- tetragonal ClCsHI (#127): r2SCAN+rVV10 enthalpy of formation -1.2 eV per atom